acetic acid adsorbed on bare amorphous Al2O3 (coverage 0.90 per nm², reacted: split into C2H3O2 (on Al) and H (on O), 1 O-H bond opened) was studied in RPBE-D3//r2SCAN+rVV10 (remark: not checked against measurements; one small patch, and a learned potential made the glass; other products may be lower), where its reactive adsorption energy from the gas (negative if exothermic) equals -2.11 eV.
Within r2SCAN, one impact of a neutral 15 eV Ar atom on initially bare Si(100), with buckled dimers (p(2×2)), after adding 10.2 Cl per nm² (incident along the normal, aimed at a point 0.1 Å from the highest Si atom, on a line that passes 1.85 Å from Cl 1.0 Å above the top and 0.10 Å from Si at the top, slab at 0 K) (remark: not checked against measurements; one trajectory, not a mean) is found to have a permanent energy change of the relaxed substrate and any sputtered or scattered species at rest, referenced to the unbombarded substrate and free projectile of 2.49 eV.
Within r2SCAN, Ru substituting for Co at the Σ3 (112)[1-10] symmetric tilt grain boundary in fluorite CoSi2 (substituting for Co 1.2 Å from the boundary plane, one solute atom per 1.04 nm²) (remark: not checked against measurements) is found to have a segregation energy relative to a substitutional site in bulk CoSi2 (negative = favorable segregation) of -0.62 eV.
Within r2SCAN+rVV10, dysprosium-doped wurtzite AlN (25% of cation sites) (stress-free, one quasi-random Al36Dy12N48 cell, uniform polarization reversal through the layered hexagonal structure) (remark: not checked against measurements) is found to have a polarization switching barrier of 250.5 meV per formula unit, a ΔE(reversed − initial), same dopant site occupancy of 10.8 meV per formula unit and a Ps = ΔP/2 along the c axis of 113.8 μC/cm2.
W on Al's site in wurtzite AlN [P63mc] (charge +2, 1 unpaired electron, no free-carrier scattering, 1e20 defects/cm³, 300 K, relaxation-time approximation) was studied in HSE06 (partly with r2SCAN force constants) + T-matrix and Boltzmann transport (remark: the same calculation in r2SCAN missed its lab check on dopants that give free carriers; the defect's scattering is probably a little low; leaves out scattering by the defect's spin or reorientation; from a small supercell, whose images affect the defect strongly; the force constants are rough), where its upper cutoff frequency for 50% of the cumulative phonon thermal conductivity equals 6.8 THz and its cutoff phonon mean free path for 50% accumulation of κ_lat equals 38 nm.
The removal of one surface atom as H2O(g) on reorganized amorphous SiO2 surface with free OH sites after HCl adsorption to a coverage of 4.1 nm⁻² (1.45 nm² cell) was studied in RPBE//r2SCAN+rVV10 (remark: not checked against measurements; a rebuilt layer, which a real surface needn't reach; an upper bound; one patch of a glass that a learned potential made), where its energy cost of removal at the easiest site found, with any ligands abstracted from the surface equals 0.15 eV.
Within optB88-vdW on rev-vdW-DF2 geometries, an ordered monolayer of the phosphonic acid C6H2F5O3P (R-PO(OH)2 → RPO3H* + ½ H2, R = pentafluorophenyl) on clean W(110) (2.83 molecules per nm², 1 per cell) (remark: this kind of calculation missed its lab check; such changes were mostly too negative; noisy by about 0.05 eV) is found to have a ΔWF upon coating of -1.04 eV.
BH3/Mo(110) with 2.3 acac nm⁻² preadsorbed (1.75 nm² cell, acac: acetylacetonate) was studied in rev-vdW-DF2 (remark: this method missed its lab check on clean surfaces; the layer has a lower arrangement that the search missed; the clean surface's cell may differ in width), where its change in adsorbate binding energy from the clean surface (positive = weakened, negative = strengthened) equals 0.03 eV.
One impact of a neutral 25 eV O atom on rearranged form of bare β-Si3N4(0001) (incident along the normal, on a line that passes 1.78 Å from N 0.8 Å below the top and 0.46 Å from Si 1.9 Å below the top, slab at 0 K, at the moment of the greatest force on the projectile) was studied in PBEsol on r2SCAN geometries (remark: not checked against measurements; one trajectory, not a mean), where its E_pot relative to the resting slab plus the isolated projectile equals 15.30 eV.
Within r2SCAN+rVV10, a free-standing (111) film of 5 cation layers cut from polar orthorhombic (Pca21) HfO2 (polar axis c, with 4 × (O added as a peroxide) on each face per 45 Å² cell) (remark: not checked against measurements) is found to have a parent bulk phase energy with the monoclinic (P21/c) bulk set to zero of 44.8 meV per cation.
the CH3C(O)CHC(CH2)O/Rh(100) adsorption system was studied in r2SCAN+rVV10//rev-vdW-DF2 (remark: the same calculation in rev-vdW-DF2 missed its lab check), where its ΔEf (vs. CH4(g), H2O(g), H2(g)) equals 4.05 eV.
Cu(hfac)(cod) adsorbed on Al/Cu-terminated θ-CuAl2(101) (cod: 1,5-cyclooctadiene, hfac: hexafluoroacetylacetonate) was studied in detailed balance with unit sticking on optB88-vdW//rev-vdW-DF2 (remark: the same calculation in rev-vdW-DF2 missed its lab check on binding energies), where its lg(k_des/s⁻¹) at T = 200 °C equals -9.2, its lg(k_des/s⁻¹) at T = 300 °C equals -4.2 and its lg(k_des/s⁻¹) at T = 400 °C equals -0.8.
Within r2SCAN, Ca-doped, O-deficient tetragonal Hf0.25Zr0.75O2 (P42/nmc) with Ca on 6.25% of cation sites and compensating vacancies on 3.12% of O sites (stress-free, one quasi-random Zr23Hf7Ca2O62 cell) (remark: not checked against measurements; the tetragonal cell is distorted, and is tetragonal only on average) is found to have a smallest pseudocubic lattice constant of 5.122 Å, an intermediate pseudo-cubic cell parameter of 5.125 Å and a max(apc, bpc, cpc) of 5.177 Å.
Within CCSD(T)//ωB97X-D3(BJ), the electron-induced dipolar dissociation of gaseous ReCl5 into Cl⁻ and ReCl4⁺ (remark: not checked against measurements) is found to have a thermodynamic threshold (T = 0 K) of 7.37 eV.
Within RPBE ΔSCF on r2SCAN+rVV10 geometries, an I atom (bonded to Ti, and to 2 Ni of the surface) of intact adsorbed TiI4 on clean NiSi(010) surface (indexed in Pnma with b as the shortest axis) (coverage 0.89 per nm²) (remark: not checked against measurements; the thin slab distorts; the surface is metastable, as it has a lower form; partly dissociated, with a bond stretched by over 18%; at best metastable, as a reacted form is lower) is found to have a core-level I 3d5/2 binding-energy shift (relative to I bonded to Ti in gaseous titanium tetraiodide, after adding the adsorbate-free surface's work function) of -1.97 eV.
Within PBE0-D3(BJ)/SMD//B3LYP-D4, HF2⁻-mediated Si–Si scission of SiH3-SiH3 (a cluster representing silicon) in aqueous medium (1 further explicit water, etchant at 1 mol/L, associative path) (remark: this method missed its lab check; with so few waters the barrier may be far off) is found to have an activation free energy at 25 °C (largest rise from the reactants or any earlier minimum) of 99.2 kJ mol⁻¹ and a lg(k/s⁻¹) per bond from Eyring theory at 25 °C and c(etchant) = 1 mol/L of -4.6.